Simulation summary

Task: estimate the rigid-ion Morse (force field) result for a tetragonal lithium oxide(001) slab (#136) (film thickness 4.6 Å).
Answer: surface energy γ 1.05 J m-2

Q: What does DFT-PBEsol give for the (10-10) surface of MnCo (P-3m1) (6.3 Å film) (remark: doubtful)?
A: The surface energy γ is 3.12 J m-2.